rhombohedral AlZn2Pt4La (No. 166) / PET-MAD-S 1.6 (machine-learned potential) / formation enthalpy -0.92 eV/atom
orthorhombic Ti3WO8 (No. 71) / DFT (r2SCAN) / formation enthalpy -2.98 eV/atom
Mn7As4 (P-6m2) / DFT-PBEsol / formation enthalpy -0.17 eV/atom
Y3Rh2Ag (P4/mmm) / DFT (r2SCAN) / formation enthalpy -0.72 eV/atom
HfZr2S2Te3Se (Cm) / MACE-MPA-0 (machine-learned potential) (remark: doubtful: it includes the strain energy of another functional's geometry) / formation enthalpy -1.17 eV/atom
triclinic ordered Hf2Ta0.5Nb0.5Se3Te3 (No. 1) / rVV10 / formation enthalpy -0.82 eV/atom
cubic CuMn4S8 (No. 216) / PET-OMat-S (machine-learned potential) (remark: not the ground state) / formation enthalpy -0.60 eV/atom
tetragonal ordered Mg0.5Zn2.5Hf2 (No. 123) / optPBE-vdW (remark: doubtful: it includes the strain energy of another functional's geometry) / formation enthalpy -0.15 eV/atom
trigonal Zn2RuZr3 (No. 164) / SCAN+rVV10 (remark: doubtful: it includes the strain energy of another functional's geometry) / formation enthalpy -0.46 eV/atom
monoclinic Hf5Se8 (No. 12) / DFT-PBEsol / formation enthalpy -1.31 eV/atom
monoclinic Mo2Hf2C3 (No. 12) / DFT-PBEsol / formation enthalpy -0.64 eV/atom
CaC2N2S2 (C2/c) / DFT (r2SCAN) / formation enthalpy -0.58 eV/atom
orthorhombic ZnCu2SiSe2Te2 (No. 42) / DFT (LDA) (remark: doubtful: it includes the strain energy of another functional's geometry) / formation enthalpy -0.22 eV/atom
MgPt5Ag2 (I4/mmm) / vdW-DF3-opt1 (remark: doubtful: it includes the strain energy of another functional's geometry) / formation enthalpy -0.28 eV/atom
Cd5Hg7S12 (Pm) / MACE-MPA-0+D3(BJ) (machine-learned potential) / formation enthalpy -0.40 eV/atom
cubic Ru3OsTi2Si2 (No. 224) / WC (remark: doubtful: it includes the strain energy of another functional's geometry) / formation enthalpy -0.86 eV/atom
hexagonal Pd2YSb (No. 194) / SevenNet-0 (machine-learned potential) / formation enthalpy -0.94 eV/atom
rhombohedral RhTeS2 (No. 166) / DFT (r2SCAN) / formation enthalpy -0.36 eV/atom
VIr2Se6 (C2/m) / DFT (r2SCAN) / formation enthalpy -0.48 eV/atom
monoclinic ordered Ba0.5Ca0.5Zn2O3 (No. 12) / DFT-PBEsol / formation enthalpy -1.87 eV/atom
tetragonal AlGa4Fe (No. 140) / PET-OMat-S (machine-learned potential) / formation enthalpy -0.14 eV/atom
rhombohedral Zr4SO3H4Br4 (No. 160) / revTPSS (remark: doubtful: it includes the strain energy of another functional's geometry) / formation enthalpy -1.65 eV/atom
tetragonal InPtRhHf (No. 119) / r²SCAN+SOC (remark: doubtful: it includes the strain energy of another functional's geometry) / formation enthalpy -0.87 eV/atom
monoclinic Al8Pt4RhIr (No. 10) / SG4 / formation enthalpy -0.98 eV/atom
rhombohedral ordered In0.4Ga0.6P0.2Sb0.8 (No. 160) / PET-OMat-S (machine-learned potential) / formation enthalpy -0.10 eV/atom
hexagonal barium platinate (No. 186) / hybrid DFT (HSE06) (remark: doubtful: it includes the strain energy of another functional's geometry) / formation enthalpy -1.60 eV/atom
LaNi2SnP (P4/nmm) / DFT (r2SCAN) / formation enthalpy -0.78 eV/atom
tetragonal AlSr2O4 (No. 139) / SevenNet-l3i5 (machine-learned potential) / formation enthalpy -2.67 eV/atom
orthorhombic Al3Au2PtTi2Hf (No. 38) / PET-OMAD-S (machine-learned potential) / formation enthalpy -0.68 eV/atom
cubic Rh6Mg2C (No. 225) / hybrid DFT (HSE06) (remark: doubtful: it includes the strain energy of another functional's geometry) / formation enthalpy -0.39 eV/atom
rhombohedral In4NiPt2 (No. 166) / DFT-PBEsol / formation enthalpy -0.31 eV/atom
monoclinic PtNiIr16 (No. 12) / hybrid DFT (HSE06) / formation enthalpy 0.04 eV/atom